Calculated properties

Cd₃HfRh₈ (P3m1) | PET-MAD-S 1.6 (machine-learned potential) | volume: 16 A^3/atom
Ba3CaTe2Se2 (Pm) | DFT-PBEsol | volume: 36 A^3/atom
HgSb2SeSCl2 (Cm), +2% biaxial strain in the (100) plane | DFT-PBEsol | volume: 27 A^3/atom
Hg₆S₄SeTe (P3m1), uniaxial strain ∥ [11-20]: -2% | DFT-r2SCAN | volume: 28 A^3/atom
HfTi₂Ni₄Sb₄ (Ama2) | DFT-PBEsol | enthalpy of formation: -0.6 eV atom⁻¹
BaCu₂O₂ (I4₁/amd), keeping the SrCu₂O₂ lattice | vdW-DF-C09 | theoretical E_g (direct): 1.389 eV
ZrTaRu2 (P4/mmm) | DFT-HSE06 | theoretical bandgap energy: 0.0 eV
ZrNi₇ (P-6m2), keeping the NbNi₇ lattice | DFT-r2SCAN | average nearest-neighbour interatomic distance: 2.445 angstrom | mean Zr-site bond distance (CN = 12): 2.543 angstrom
HfCrN (P4/nmm), uniaxial strain ∥ [001]: +2% | r2SCAN+rVV10 | volume: 12 A^3/atom
Pt₃HgIn₂ (P4/mmm), +3% (001) biaxial strain | DFT-r2SCAN | lattice parameter a: 3.154 angstrom | lattice constant c: 10.77 angstrom | density: 15.74 g/cc | average nearest-neighbour interatomic distance: 2.828 angstrom | shortest Pt–neighbor distance in the first coordination shell: 2.793 angstrom | longest center-to-vertex distance in the Pt coordination polyhedron: 3.154 angstrom
Sc₂Pd₃ZnSi₄ (P-4m2), keeping the Y₂Pd₃ZnSi₄ lattice | DFT-r2SCAN | bulk elastic modulus: 102 GPa
MnNi₇ (Fm-3m) | HSEsol | volume: 11 A^3/atom
T′-La2CuO4 (I4/mmm) | DFT-PBEsol | enthalpy of formation: -2.7 eV atom⁻¹
Hf₆PbAs₂ (P3) | MACE-MPA-0 (machine-learned potential) | bulk elastic modulus: 137 GPa
Sr₂RhZn (R3m) | DFT-r2SCAN | volume: 33 A^3/atom
NiFe₆Ge₆ (Immm) | PBEsol+DMFT | max. long-lived d moment (PM state): 1.409 μ_B | largest unscreened (instantaneous) d-shell local moment: 2.107 μ_B | quasiparticle mass enhancement factor m*/m_b: 3.488